First-principles data

Task: estimate the r2SCAN meta-GGA result for YMn4P2 (space group P42/mnm).
Answer: electrons per atom (filled shells, Y 4d) 2.4, band centre from the Fermi level (filled shells, Y 4d) -3.17 eV, electrons per atom (filled shells, Mn 3d) 5.7, band centre from the Fermi level (filled shells, Mn 3d) -2.88 eV, electrons per atom (filled shells, P 3p) 4.0 and band centre from the Fermi level (filled shells, P 3p) -4.81 eV

Q: What does r2SCAN+rVV10 give for Ba₂CuNRh (space group P4/mmm, No. 123)?
A: The electrons per atom (filled shells, Ba 5p) is 6.0, the band centre from the Fermi level (filled shells, Ba 5p) is -13.61 eV, the electrons per atom (filled shells, Rh 4d) is 8.1, the band centre from the Fermi level (filled shells, Rh 4d) is -2.63 eV, the electrons per atom (filled shells, Cu 3d) is 9.9 and the band centre from the Fermi level (filled shells, Cu 3d) is -2.58 eV.

Q: What does r2SCAN+rVV10 shifted to the HSE06 gap give for CuRbSe₄Sm₂ (space group Cmcm, No. 63)?
A: The refractive index at 589 nm (along a) is 2.76, the refractive index at 589 nm (along b) is 2.63 and the refractive index at 589 nm (along c) is 2.83.

Q: What does r2SCAN meta-GGA give for In₂Mg₃Zn (space group Ibam, No. 72)?
A: The unscreened plasma energy of free electrons is 6.04 eV, the least unscreened plasma energy over polarisations is 4.76 eV, the lowest plasmon is 11.43 eV, the plasmonic quality −ε1/ε2 at 633 nm is 0.56, the sunlight absorbed by an opaque piece is 26 % and the daylight through a 10 nm film is 10 %.

Task: estimate the r2SCAN shifted to the HSE06 gap result for ZnBeS2 (space group Pna21).
Answer: refractive index at 589 nm (along a) 2.31, refractive index at 589 nm (along b) 2.33 and refractive index at 589 nm (along c) 2.34

Q: What does r2SCAN meta-GGA give for Fe₈ScZr₃ (space group R3m, No. 160)?
A: The field gradient Vzz (Sc) is 0.08 ×10²¹ V/m², the field gradient's asymmetry (Sc) is 0.00, the quadrupole coupling size (Sc) is 0.413 MHz and the highest NQR line (Sc) is 0.088 MHz.

Task: estimate the r2SCAN+rVV10 result for Cl₈Li₂OsPb (space group P1̄, No. 2).
Answer: nearest neighbours (Os–Cl) 2.30 Å, nearest neighbours (Li–Cl) 2.33 Å and nearest neighbours (Pb–Cl) 2.84 Å

Q: What does HSE06 hybrid DFT give for La3YbO4Se3 (space group Amm2)?
A: The calculated band gap is 1.76 eV.

Task: estimate the r2SCAN meta-GGA result for B₆Ba₇O₁₈Rh (space group R3̄, No. 148).
Answer: electron density of states mass 10 m_e, effective density of conduction states at 300 K 8.5e+20 per cm³, distance to the next conduction band of its spin 2.31 eV, distance to the conduction bottom of the other spin 2.08 eV, hole mass 31 m_e and hole density of states mass 8.1 m_e

Task: estimate the r2SCAN meta-GGA result for Pd₄Sb₄Ti₂Zr (space group I4̄2m, No. 121).
Answer: field gradient Vzz (Zr) -2.05 ×10²¹ V/m², field gradient's asymmetry (Zr) 0.00, quadrupole coupling size (Zr) 8.73 MHz, highest NQR line (Zr) 2.62 MHz, field gradient Vzz (Ti) 0.32 ×10²¹ V/m² and field gradient's asymmetry (Ti) 0.00

Q: What does r2SCAN shifted to the HSE06 gap give for VS (space group P63/mmc)?
A: The refractive index at 589 nm (across c) is 3.20 and the refractive index at 589 nm (along c) is 3.50.

Q: What does r2SCAN+rVV10 give for RbTl2NpCl6 (space group R3)?
A: The magnetic moment is 0.40 μB/atom.

Task: estimate the r2SCAN meta-GGA result for CsIF8 (space group P4/nmm).
Answer: electron mass (in the ab plane) 1.3 m_e and electron mass (along c) 1.6 m_e

Task: estimate the r2SCAN meta-GGA result for Rh₆TaW (space group P4/mmm, No. 123).
Answer: states at the Fermi level per eV per atom of its element (Ta 5d) 0.19, states at the Fermi level per eV per atom of its element (W 5d) 0.32 and states at the Fermi level per eV per atom of its element (Rh 4d) 0.60

Task: estimate the r2SCAN+U+rVV10 result for Al₂Br₆I₂Mn (space group C2/m, No. 12).
Answer: electrons per atom (filled shells, Mn 3d) 5.2, band centre from the valence band top (filled shells, Mn 3d) -3.58 eV, electrons per atom (filled shells, Al 3p) 1.6, electrons per atom (filled shells, I 5p) 5.3, band centre from the valence band top (filled shells, I 5p) -0.76 eV and electrons per atom (filled shells, Br 4p) 5.4

Q: What does r2SCAN+rVV10 give for BrIP₂Sr₄ (space group R3̄m, No. 166)?
A: The calculated least direct gap is 1.90 eV and the calculated band gap with spin-orbit coupling is 1.77 eV.

Q: What does r2SCAN+rVV10 give for C₉H₄CoN₂O₄ (space group P2₁/c, No. 14)?
A: The nearest neighbours (N–H) is 1.03 Å, the nearest neighbours (C–H) is 1.08 Å, the nearest neighbours (C–O) is 1.23 Å, the nearest neighbours (C–N) is 1.33 Å, the nearest neighbours (C–C) is 1.39 Å and the nearest neighbours (Co–O) is 1.96 Å.

Q: What does r2SCAN meta-GGA give for O₈P₂SiSr (space group C2/m, No. 12)?
A: The distance to the next valence band is 0.16 eV.

Task: estimate the r2SCAN+rVV10 result for Ag₂BaGeS₃Te (space group P1, No. 1).
Answer: bulk modulus 35 GPa

Q: What does r2SCAN+rVV10 give for NpRbSSe (space group R3m, No. 160)?
A: The energy above hull is 21 meV/atom, the cohesive energy is 4.72 eV/atom, the density is 5.92 g/cm³ and the formation energy with spin-orbit coupling is -1.786 eV/atom.

Q: What does r2SCAN meta-GGA give for AgPt₆Sb (space group Fm3̄m, No. 225)?
A: The permittivity at 633 nm (ε1) is -1.3 and the permittivity at 633 nm (ε2) is 26.

Task: estimate the r2SCAN+rVV10 result for GeNi₃Te₂ (space group P6₃/mmc, No. 194).
Answer: formation energy -0.26 eV/atom

Task: estimate the r2SCAN meta-GGA result for Bi₂CoIrZr₂ (space group Pm, No. 6).
Answer: volume 21.1 Å³/atom

Q: What does r2SCAN meta-GGA give for GaNb₃Si (space group Cmmm, No. 65)?
A: The reflectance (450 nm) is 49 %, the reflectance (550 nm) is 49 %, the reflectance (633 nm) is 52 % and the reflectance (650 nm) is 52 %.

Task: estimate the r2SCAN+U result for F₁₅MnNa₅Zr₂ (space group Cmcm, No. 63).
Answer: magnetic moment 0.00 μB/atom

Q: What does r2SCAN meta-GGA give for Ag₃Au₂Pt₂ (space group C2/m, No. 12)?
A: The unscreened plasma energy of free electrons is 5.41 eV, the least unscreened plasma energy over polarisations is 5.02 eV, the lowest plasmon is 22.57 eV, the plasmonic quality −ε1/ε2 at 633 nm is 0.45, the sunlight absorbed by an opaque piece is 34 % and the daylight through a 10 nm film is 27 %.

Q: What does r2SCAN+U give for FeGe₂LiO₆ (space group C2/c, No. 15)?
A: The electron mass (at 26° from [101]) is 24 m_e.

Task: estimate the r2SCAN meta-GGA result for AuSn₂Zn (space group R3m, No. 160).
Answer: reflectance (450 nm) 77 %, reflectance (550 nm) 73 %, reflectance (633 nm) 73 % and reflectance (650 nm) 72 %

Task: estimate the r2SCAN+rVV10 result for Ba₂PdS₃ (space group Immm, No. 71).
Answer: states at the Fermi level 0.31 per eV per atom

Q: What does r2SCAN meta-GGA give for Mg2TaRh5B2 (space group P4/mbm)?
A: The states at the Fermi level per eV per atom of its element (Ta 5d) is 0.23, the states at the Fermi level per eV per atom of its element (Rh 4d) is 0.29 and the states at the Fermi level per eV per atom of its element (B 2p) is 0.16.

Q: What does r2SCAN meta-GGA give for AlCu₃Nb₂ (space group P6₃/mmc, No. 194)?
A: The magnetic moment is 0.29 μB/atom.

Q: What does r2SCAN meta-GGA give for F₁₄Mg₃Sr₄ (space group P6̄2m, No. 189)?
A: The electron mass (in the ab plane) is 0.56 m_e and the electron mass (along c) is 0.52 m_e.